Calculated properties

Calculations on a neutral ruthenium-on-platinum antisite defect in Pt<sub>2</sub>Ru<sub>3</sub> (#139) (25-atom supercell, Pt-rich conditions) with GAM yield an E<sub>form</sub> of -0.17 eV.
With r²SCAN, we obtain for a neutral tantalum monovacancy in Al<sub>4</sub>Ta<sub>2</sub>Zr (#139) (28-atom supercell, elemental reference states) an E<sub>form</sub> of 2.75 eV.
With HSE06, we obtain for a neutral Ni-on-Ag antisite in NiAgIn4 (P4/mmm) (24-atom cell, from the pure elements) (remark: doubtful: it includes the strain energy of another functional's geometry) an E<sub>form</sub> of -0.47 eV.
With PET-OMat-S (machine-learned potential), we obtain for a neutral copper monovacancy in Al<sub>4</sub>CuNi (#164) (24-atom supercell, elemental reference states) an E<sub>form</sub> of 1.06 eV.
With r²SCAN, we obtain for a neutral chlorine monovacancy (site 2 of 2) in BrCl<sub>2</sub>HRb<sub>4</sub> (#10) (32-atom supercell, elemental reference states) an E<sub>form</sub> of 4.75 eV.
With PET-OMAD-S (machine-learned potential), we obtain for a neutral zirconium monovacancy (4-fold site) in MgRhZr<sub>2</sub> (#99) (32-atom supercell, elemental reference states) an E<sub>form</sub> of 3.40 eV.
Calculations on a neutral Se vacancy in PbSn2SSe2 (I4/mmm) (30-atom cell, from the pure elements) with SCAN+rVV10 (remark: doubtful: it includes the strain energy of another functional's geometry) yield an E<sub>form</sub> of 1.89 eV.
With vdW-DF2, we obtain for a neutral niobium monovacancy in Nb<sub>2</sub>PtSi<sub>2</sub> (#127) (30-atom supercell, elemental reference states) (remark: doubtful: it includes the strain energy of another functional's geometry) an E<sub>form</sub> of 0.09 eV.
Calculations on the neutral silicon self-interstitial in magnesium silicide (Mg<sub>2</sub>Si) (#189) (54-atom supercell, Mg-rich conditions) with HSE06 (remark: doubtful: it includes the strain energy of another functional's geometry) yield an E<sub>form</sub> of -0.44 eV.
Calculations on a neutral oxygen interstitial in ordered TiIn<sub>0.5</sub>Ga<sub>0.5</sub> (#123) (32-atom supercell, elemental reference states) with BEEF-vdW (remark: doubtful: it includes the strain energy of another functional's geometry) yield an E<sub>form</sub> of -2.73 eV.
With SevenNet-l3i5 (machine-learned potential), we obtain for a neutral oxygen monovacancy (site 2 of 2) in LuO<sub>8</sub>Si<sub>2</sub>Ta (#119) (36-atom supercell, elemental reference states) an E<sub>form</sub> of 5.44 eV.
Calculations on a neutral nickel monovacancy in BNi<sub>6</sub>Sn<sub>2</sub> (#225) (36-atom supercell, elemental reference states) with optB86b-vdW (remark: doubtful: it includes the strain energy of another functional's geometry) yield an E<sub>form</sub> of 0.88 eV.
Calculations on a neutral aluminum-on-zirconium antisite defect (site 2 of 2) in AlC<sub>2</sub>SbZr<sub>4</sub> (#187) (32-atom supercell, elemental reference states) with HSE06 (remark: doubtful: it includes the strain energy of another functional's geometry) yield an E<sub>form</sub> of 2.71 eV.
With GGA-PBEsol, we obtain for a neutral phosphorus monovacancy in Al<sub>4</sub>GaP<sub>2</sub>Sb<sub>3</sub> (#44) (30-atom supercell, elemental reference states) an E<sub>form</sub> of 3.17 eV.
Calculations on a neutral Ni vacancy (site 2 of 2) in HfTaNi6 (P-6m2) (24-atom cell, from the pure elements) with GGA-PBEsol yield an E<sub>form</sub> of 1.94 eV.
With GGA-PBEsol, we obtain for a neutral titanium monovacancy in AlPtTi (#194) (36-atom supercell, elemental reference states) an E<sub>form</sub> of 1.96 eV.
With GGA-PBEsol, we obtain for a neutral tantalum monovacancy in Hf<sub>3</sub>N<sub>4</sub>Ta (#25) (32-atom supercell, elemental reference states) an E<sub>form</sub> of 2.47 eV.
With rSCAN, we obtain for a neutral Ti vacancy in TiAl2 (I4/mmm) (27-atom cell, Ti-rich) (remark: doubtful: it includes the strain energy of another functional's geometry) an E<sub>form</sub> of 1.97 eV.
Calculations on a neutral Cu vacancy in AuCu4In (F-43m) (24-atom cell, from the pure elements) with WC (remark: doubtful: it includes the strain energy of another functional's geometry) yield an E<sub>form</sub> of 1.01 eV.
Calculations on a neutral palladium-on-calcium antisite defect (10-fold site) in Ca<sub>3</sub>Pd<sub>2</sub> (#148) (30-atom supercell, Ca-rich conditions) with HSE06 (remark: doubtful: it includes the strain energy of another functional's geometry) yield an E<sub>form</sub> of 2.22 eV.
Calculations on a neutral titanium monovacancy (14-fold site) in Pt<sub>4</sub>Si<sub>4</sub>Ti<sub>3</sub> (#12) (33-atom supercell, elemental reference states) with vdW-DF3-opt2 (remark: doubtful: it includes the strain energy of another functional's geometry) yield an E<sub>form</sub> of 1.72 eV.
With TM, we obtain for a neutral Si-on-Mg antisite in Mg3RhAl3Si2 (P31m) (54-atom cell, from the pure elements) (remark: doubtful: it includes the strain energy of another functional's geometry) an E<sub>form</sub> of 0.85 eV.
Calculations on a neutral Bi vacancy in Sc4InBiN2 (P-6m2) (32-atom cell, from the pure elements) with r²SCAN+SOC (remark: doubtful: it includes the strain energy of another functional's geometry) yield an E<sub>form</sub> of 0.71 eV.
With BEEF-vdW, we obtain for a neutral gallium-on-boron antisite defect in As<sub>4</sub>BGaIn<sub>2</sub> (#25) (32-atom supercell, elemental reference states) (remark: doubtful: it includes the strain energy of another functional's geometry) an E<sub>form</sub> of -1.55 eV.